DFT results

monoclinic zirconia (P2_1/c), Ca–vacancy defect pair (Ca_Zr–V_O), charge 0, on the O site with 3 Zr at 2.05 to 2.16 Å, atom: Ca with 6 O at 2.20 to 2.34 Å, part of the defect; r²SCAN; ground-state Bader charge of Ca 1.56 e